[r2SCAN] coincidence interface of W(001) with TiN(001), 8:9 coincidence cell, rotation angle 45°, TiN strained by -0.2% and -0.2% (remark: not checked against measurements; an idealized interface; a lower structure may exist): work of cleaving inside the W, leaving its interfacial layer attached = 5.62 J/m²